Computed values

With ωB97M-V/C-PCM//B3LYP-D4, we obtain for the aqueous cleavage of the Si-O bond of the silicon oxynitride cluster model Si(NH2)2(OH)-OSiH3 by HF with HCl (3 further explicit waters, etchant at 1 mol/L, its parts already together, an alternative to the lowest path found, associative path) (remark: this method missed its lab check) a Gibbs free energy barrier at 25 °C (largest rise from the reactants or any preceding minimum) of 42.1 kJ mol⁻¹.
With ωB97M-V/SMD//B3LYP-D4, we obtain for the aqueous cleavage of the Si-Si bond of SiF3-SiH2CH3 (a cluster model of carbon-doped silicon) by water (3 further explicit waters, in pure water, a second alternative to the lowest path found, associative path) (remark: this method missed its lab check; a structure keeps a stray imaginary mode) a Gibbs free energy barrier at 25 °C (largest rise from the reactants or any preceding minimum) of 139.0 kJ mol⁻¹.
Calculations on the aqueous cleavage of the Si-O bond of Si-OH at a bridgehead of the cage Si(OSiH2O)3SiH (a cluster model of SiO2) by water (helped by H3PO4) (3 further explicit waters, etchant at 1 mol/L, associative path) with ωB97M-V/SMD//B3LYP-D4 (remark: this method missed its lab check) yield a Gibbs free energy barrier at 25 °C (largest rise from the reactants or any preceding minimum) of 79.4 kJ mol⁻¹, a decadic logarithm of the Eyring–Polanyi rate per bond in s⁻¹ at 25 °C with etchant at 1 mol dm⁻³ of -1.1 and a base-10 logarithm of the second-order rate constant per bond in L/(mol·s) from the Eyring equation at 25 °C and infinite dilution of -1.1.
With ωB97M-V/C-PCM//B3LYP-D4, we obtain for B–N bond cleavage in B(NH2)2–NHB(NH2)2 (cluster model of BN) by aqueous H3PO4 (3 further explicit waters, etchant at 1 mol/L, associative path) (remark: this method missed its lab check; probably overstates the barrier, as another protonated group would leave first) a Gibbs free energy barrier at 25 °C (largest rise from the reactants or any preceding minimum) of 31.8 kJ mol⁻¹ and a decadic logarithm of the Eyring–Polanyi rate per bond in s⁻¹ at 25 °C with etchant at 1 mol dm⁻³ of 7.2.
Calculations on Si–Si bond cleavage in the silicon cluster model SiF3-SiF3 by HF in water (3 further explicit waters, etchant at 1 mol/L, associative path) with LC-ωPBE-D3(BJ)/SMD//B3LYP-D4 (remark: this method missed its lab check; rough, as its top isn't a saddle) yield a Gibbs free energy barrier at 25 °C (largest rise from the reactants or any preceding minimum) of 87.7 kJ mol⁻¹ and a decadic logarithm of the Eyring–Polanyi rate per bond in s⁻¹ at 25 °C with etchant at 1 mol dm⁻³ of -2.6.
With PBE0-D3(BJ)/SMD//B3LYP-D4, we obtain for the aqueous cleavage of the Hf-O bond of Hf(OH)3-OY(OH)2(H2O) (a cluster model of doped or mixed HfO2) by HF2⁻ (3 further explicit waters, etchant at 1 mol/L, a path on which the metal first binds the new group) (remark: this method missed its lab check; the metal has fewer neighbors than in many solids, so may react far more easily than its film; the metal may hold too few waters; ωB97M-V's barriers on metals are below measured ones; forms with a further bridge, which can be much lower, were left out) a Gibbs free energy barrier at 25 °C (largest rise from the reactants or any preceding minimum) of 72.2 kJ mol⁻¹ and a decadic logarithm of the Eyring–Polanyi rate per bond in s⁻¹ at 25 °C with etchant at 1 mol dm⁻³ of 0.1.
Calculations on the reaction of F⁻ with the Si(SiH3)3–Br cluster model of halogen-etched Si that breaks the Si–Br bond in water (1 further explicit water, etchant at 1 mol/L, associative path) with LC-ωPBE-D3(BJ)/SMD//B3LYP-D4 (remark: this method missed its lab check; rough, as its top isn't a saddle; with so few waters the barrier may be far off) yield a Gibbs free energy barrier at 25 °C (largest rise from the reactants or any preceding minimum) of 29.1 kJ mol⁻¹ and a decadic logarithm of the Eyring–Polanyi rate per bond in s⁻¹ at 25 °C with etchant at 1 mol dm⁻³ of 7.7.
With ωB97M-V/C-PCM//B3LYP-D4, we obtain for the breaking of the Hf-O bond in a cluster model of HfO2, Hf(OH)F2-OHf(OH)3, on reaction with H3PO4 in the aqueous phase (3 further explicit waters, etchant at 1 mol/L, an alternative to the lowest path found, a path on which the metal first binds the new group) (remark: this method missed its lab check; the metal has fewer neighbors than in many solids, so may react far more easily than its film; the metal may hold too few waters; ωB97M-V's barriers on metals are below measured ones; forms with a further bridge, which can be much lower, were left out) a Gibbs free energy barrier at 25 °C (largest rise from the reactants or any preceding minimum) of 87.0 kJ mol⁻¹.
With ωB97M-V/C-PCM//B3LYP-D4, we obtain for the aqueous cleavage of the Zr-O bond of Zr(OH)F2-OZr(OH)3 (a cluster model of ZrO2) by HF2⁻ (3 further explicit waters, etchant at 1 mol/L, an alternative to the lowest path found, a path on which the metal first binds the new group) (remark: this method missed its lab check; the metal has fewer neighbors than in many solids, so may react far more easily than its film; the metal may hold too few waters; ωB97M-V's barriers on metals are below measured ones; forms with a further bridge, which can be much lower, were left out) a Gibbs free energy barrier at 25 °C (largest rise from the reactants or any preceding minimum) of 43.1 kJ mol⁻¹.
With LC-ωPBE-D3(BJ)/SMD//B3LYP-D4, we obtain for Si–N bond cleavage by aqueous OH⁻ in the silicon nitride cluster model Si(NH2)2(OH)-NHSiH3 (2 further explicit waters, etchant at 1 mol/L, an alternative to the lowest path found, associative path) (remark: this method missed its lab check; ωB97M-V's Si-N barriers are far below those from measured etch rates) a Gibbs free energy barrier at 25 °C (largest rise from the reactants or any preceding minimum) of 65.4 kJ mol⁻¹.
Calculations on the aqueous cleavage of the Zn-O bond of Zn(OH)(H2O)2-OZn(OH)(H2O)2 (a cluster model of an oxide of In, Ga, Zn or Sn, such as IGZO or ITO) by acetic acid (3 further explicit waters, etchant at 1 mol/L, an alternative to the lowest path found, a path on which the metal first binds the new group) with ωB97M-V/SMD//B3LYP-D4 (remark: this method missed its lab check; the metal has fewer neighbors than in many solids, so may react far more easily than its film; the metal may hold too few waters; ωB97M-V's barriers on metals are below measured ones; forms with a further bridge, which can be much lower, were left out) yield a Gibbs free energy barrier at 25 °C (largest rise from the reactants or any preceding minimum) of 38.5 kJ mol⁻¹.
With PBE0-D3(BJ)/SMD//B3LYP-D4, we obtain for the reaction of HF with Ge(OH)3–OSiH3 (model compound for oxidized SiGe) that cleaves the Ge–O linkage in aqueous solution (4 further explicit waters, etchant at 1 mol/L, an alternative to the lowest path found, associative path) (remark: this method missed its lab check) a Gibbs free energy barrier at 25 °C (largest rise from the reactants or any preceding minimum) of 39.1 kJ mol⁻¹.
With LC-ωPBE-D3(BJ)/SMD//B3LYP-D4, we obtain for the aqueous cleavage of the Sc-O bond of ScCl2(H2O)-OSc(OH)2(H2O) (a cluster model of Sc2O3) by HF with H3O⁺ (3 further explicit waters, etchant at 1 mol/L, its parts already together, a path on which the metal first binds the new group) (remark: this method missed its lab check; the metal has fewer neighbors than in many solids, so may react far more easily than its film; the metal may hold too few waters; ωB97M-V's barriers on metals are below measured ones; forms with a further bridge, which can be much lower, were left out) a Gibbs free energy barrier at 25 °C (largest rise from the reactants or any preceding minimum) of 44.8 kJ mol⁻¹ and a log10(k_Eyring/s⁻¹) per bond at 25 °C with 1 mol/L pre-associated etchant of 4.9.
With r2SCAN-D4/SMD//B3LYP-D4, we obtain for SiGe etching by aqueous HF2⁻ plus NH4⁺ (cluster SiH(OH)2-GeH3, Si-Ge bond broken) (3 further explicit waters, etchant at 1 mol/L, its parts already together, associative path) (remark: this method missed its lab check; ωB97M-V's barriers for Ge and SiGe are far above those from measured etch rates) a Gibbs free energy barrier at 25 °C (largest rise from the reactants or any preceding minimum) of 46.0 kJ mol⁻¹ and a log10(k_Eyring/s⁻¹) per bond at 25 °C with 1 mol/L pre-associated etchant of 4.7.
Calculations on water-induced Si–O bond scission in aqueous SiH2(GeH3)-OH (a molecular model of SiGe) (3 further explicit waters, in pure water, an alternative to the lowest path found, direct path with no adduct) with DLPNO-CCSD(T)/CBS//B3LYP-D4 plus ωB97M-V/SMD solvation (remark: this method missed its lab check) yield a Gibbs free energy barrier at 25 °C (largest rise from the reactants or any preceding minimum) of 106.2 kJ mol⁻¹.
Calculations on the aqueous cleavage of the Ti-O bond of Ti(OH)2F-OTi(OH)3 (a cluster model of TiO2) by HF2⁻ (3 further explicit waters, etchant at 1 mol/L, an alternative to the lowest path found, a path on which the metal first binds the new group) with PBE0-D3(BJ)/SMD//B3LYP-D4 (remark: this method missed its lab check; the metal has fewer neighbors than in many solids, so may react far more easily than its film; the metal may hold too few waters; ωB97M-V's barriers on metals are below measured ones; forms with a further bridge, which can be much lower, were left out) yield a Gibbs free energy barrier at 25 °C (largest rise from the reactants or any preceding minimum) of 54.3 kJ mol⁻¹.
Calculations on the aqueous-phase H2O2/HF oxidation of the Si–Si bond in a SiF3-SiH3 cluster representing silicon (3 further explicit waters, etchant at 1 mol/L, its parts already together, multistep oxidation) with ωB97M-V/C-PCM//B3LYP-D4 (remark: this method missed its lab check) yield a Gibbs free energy barrier at 25 °C (largest rise from the reactants or any preceding minimum) of 76.3 kJ mol⁻¹ and a log10(k_Eyring/s⁻¹) per bond at 25 °C with 1 mol/L pre-associated etchant of -0.6.
Calculations on the breaking of the Si-O bond in a cluster model of SiO2, Si(OH)3-OSi(OH)2F, on reaction with H3PO4 in the aqueous phase (3 further explicit waters, etchant at 1 mol/L, an alternative to the lowest path found, associative path) with PBE0-D3(BJ)/SMD//B3LYP-D4 (remark: this method missed its lab check) yield a Gibbs free energy barrier at 25 °C (largest rise from the reactants or any preceding minimum) of 76.1 kJ mol⁻¹.
With ωB97M-V/SMD//B3LYP-D4, we obtain for the reaction Si(OH)F2-OSi(OH)3 + HF + HCl (aq, Si-O cleavage, SiO2 cluster model) (3 further explicit waters, etchant at 1 mol/L, its parts already together, associative path) (remark: this method missed its lab check) a Gibbs free energy barrier at 25 °C (largest rise from the reactants or any preceding minimum) of 36.4 kJ mol⁻¹ and a log10(k_Eyring/s⁻¹) per bond at 25 °C with 1 mol/L pre-associated etchant of 6.4.
With LC-ωPBE-D3(BJ)/SMD//B3LYP-D4, we obtain for Ge–O scission in SiGe oxide by F⁻(aq) (cluster model: Ge(OH)F2-OSiH3) (3 further explicit waters, etchant at 1 mol/L, associative path) (remark: this method missed its lab check) a Gibbs free energy barrier at 25 °C (largest rise from the reactants or any preceding minimum) of 38.1 kJ mol⁻¹ and a decadic logarithm of the Eyring–Polanyi rate per bond in s⁻¹ at 25 °C with etchant at 1 mol dm⁻³ of 6.1.
Calculations on Si–N bond cleavage by aqueous HF2⁻ in the silicon nitride cluster model SiF3-N(SiH3)2 (2 further explicit waters, etchant at 1 mol/L, associative path) with ωB97M-V/SMD//B3LYP-D4 (remark: this method missed its lab check; ωB97M-V's Si-N barriers are far below those from measured etch rates) yield a Gibbs free energy barrier at 25 °C (largest rise from the reactants or any preceding minimum) of 37.3 kJ mol⁻¹ and a decadic logarithm of the Eyring–Polanyi rate per bond in s⁻¹ at 25 °C with etchant at 1 mol dm⁻³ of 6.3.
Calculations on the aqueous cleavage of the Ti-N bond of TiF3-NH2 (a cluster model of the oxidised surface of a nitride of Ti) by HF2⁻ (3 further explicit waters, etchant at 1 mol/L, a path on which the metal first binds the new group) with ωB97M-V/SMD//B3LYP-D4 (remark: this method missed its lab check; another path, with a much lower barrier, may be taken instead; the metal has fewer neighbors than in many solids, so may react far more easily than its film; the metal may hold too few waters; ωB97M-V's barriers on metals are below measured ones) yield a Gibbs free energy barrier at 25 °C (largest rise from the reactants or any preceding minimum) of 45.5 kJ mol⁻¹ and a decadic logarithm of the Eyring–Polanyi rate per bond in s⁻¹ at 25 °C with etchant at 1 mol dm⁻³ of 4.8.
Calculations on H3O⁺-assisted scission of the Hf–O bond of Hf(OH)3–OTi(OH)3, a cluster model of doped or mixed HfO2, by HF in aqueous solution (3 further explicit waters, etchant at 1 mol/L, its parts already together, a path on which the metal first binds the new group) with PBE0-D3(BJ)/SMD//B3LYP-D4 (remark: this method missed its lab check; the metal has fewer neighbors than in many solids, so may react far more easily than its film; the metal may hold too few waters; ωB97M-V's barriers on metals are below measured ones; forms with a further bridge, which can be much lower, were left out) yield a Gibbs free energy barrier at 25 °C (largest rise from the reactants or any preceding minimum) of 69.2 kJ mol⁻¹ and a log10(k_Eyring/s⁻¹) per bond at 25 °C with 1 mol/L pre-associated etchant of 0.7.
Calculations on the aqueous cleavage of the Ge-Ge bond of GeH(GeH3)2-GeH3 (a cluster model of germanium) by acid hydrolysis with H3O⁺ (3 further explicit waters, etchant at 1 mol/L, an alternative to the lowest path found, direct path with no adduct) with PBE0-D3(BJ)/SMD//B3LYP-D4 (remark: this method missed its lab check; ωB97M-V's barriers for Ge and SiGe are far above those from measured etch rates) yield a Gibbs free energy barrier at 25 °C (largest rise from the reactants or any preceding minimum) of 194.6 kJ mol⁻¹.